B2NP (Pmn21), -2.25% uniaxial strain along [010] by PBEsol+D3 → mean atomic volume 8.4 Å3/atom
ordered Hg0.2Zn0.8S (I-4), +1.6% biaxial strain in the (001) plane, other dimensions held by SevenNet-0 (machine-learned potential) → E_strained − E_unstrained 4.615 meV/atom, mean biaxial stress (tension positive) 2.074 GPa
chalcopyrite copper gallium telluride by MACE-MPA-0 (machine-learned potential) → lowest Γ-point phonon frequency excluding acoustic modes (imaginary reported as negative) 60.46 1/cm
ZrTaAl (Imma) by r2SCAN → ΔEf -0.30 eV per atom
TaPtAl (F-43m), -3.6% uniaxial strain along [110] by PBEsol → mean atomic volume 17.8 Å3/atom
Cs3KH4S4 (R3m) by PBEsol+D3(BJ) → calculated VBM–CBM gap 2.92 eV
27R-SiC (R3m), +0.8% biaxial strain in the (0001) plane by PBEsol → calculated smallest direct gap 3.073 eV; vs experimental value: unstrained SiC (cubic, F-43m): smallest direct gap 6.0 eV (300 K)
Cu2Al2S3Te (C2), +0.75% biaxial strain in the (100) plane by PET-MAD-S 1.6 (machine-learned potential) → E_strained − E_unstrained 0.568 meV/atom, mean biaxial stress (tension positive) 0.590 GPa
Cs2Fe4Se3S (Amm2) by r2SCAN → K0 60 GPa
Hf5ZrO6 (P-6) by r2SCAN (remark: without LO-TO splitting) → highest-frequency Γ mode without LO–TO splitting 550 1/cm
ordered Hf0.5Zr1.5Zn (P4mm) by r2SCAN → ΔEf -0.20 eV per atom
BaPtSn2Si (I4mm) by r2SCAN (remark: without LO-TO splitting) → highest-frequency Γ mode without LO–TO splitting 314 1/cm
In3GaN3Sb (R3m) by r2SCAN → mean atomic volume 18.4 Å3/atom
MoNbAl2 (P4/mmm) by MS1 → calculated VBM–CBM gap 0.00 eV
Ta3W2Co (P4/mmm), on the lattice of Ta3W2Mo by SevenNet-l3i5 (machine-learned potential) → lowest Γ-point phonon frequency excluding acoustic modes (imaginary reported as negative) 51.95 1/cm
LiMnCl6 (C2/m) by rVV10 → maximum local spin moment 2.695 μB